{"compound": "Bi2SnS4", "space_group": "R-3m", "method": "HSE06 hybrid DFT", "computed layer band gap [eV]": 1.18}